crystal & case & functional & remark & result \\
\hline
a-HfO$_2$ with 6.7 F/nm² & reaction F* + MoO2Cl2 → MoO2FCl2* (bound by one of its O in the place of that F), 1.19 nm² periodic slab, gas held at 10 Pa & transition-state theory on HSE06-D3(BJ)//r²SCAN+rVV10 & r2SCAN+rVV10 missed its lab check on sticking probabilities; a lower path may exist; includes a rearrangement of the surface; one patch of a glass that a learned potential made; the slab has a lower form; with estimated vibrations & decadic logarithm of the rate coefficient in s⁻¹ for reaction out of the adsorbed state at 250 °C -2.0 \\
TiN(111) slab with F adatoms filling all the positions that would continue the N sublattice & reaction F* + HfCp(NMe2)3 → NMe2* + Hf(C5H5)F(NMe2)2 (HfCp(NMe2)3 = (cyclopentadienyl)tris(dimethylamido)hafnium), 0.93 nm² periodic slab, gas held at 10 Pa & transition-state theory on rev-vdW-DF2//r²SCAN+rVV10 & this method missed its lab check on sticking probabilities; a lower path may exist; a structure isn't fully relaxed; crowded by its periodic images & Arrhenius activation energy for reaction from the adsorbed state (250 °C) 2.65 eV; decadic logarithm of the rate coefficient in s⁻¹ for reaction out of the adsorbed state at 250 °C -16.3; log10(k_−1/s⁻¹) for the reverse step at 250 °C -9.4; log10 of the reactive sticking coefficient at 250 °C -30.5 \\